Q: What does PBE give for NiAs-type ScTe?
A: The electronic density of states near the Fermi level (within about 0.2 eV) is 0.767 states/eV per atom and the mean Fermi speed is 3.220 10⁵ m/s.